Computed values

Q: What does r2SCAN+rVV10 give for a P42/mmc PtS(110)/Pnma Mg2SiO4(100) junction?
A: The work of separation W_sep is 1.53 J/m², the shortest interatomic distance across the interface is 2.22 angstrom and the potential step due to the interface dipole is 3.05 eV.